{"formula": "3R-WS2", "sg": "R3m", "case": "sheet, 2 layers", "xc": "rev-vdW-DF2", "mean NN distance [Å]": 2.417, "vertical distance between the top and bottom atoms [Å]": 9.373, "average spacing between neighboring layers [Å]": 6.218}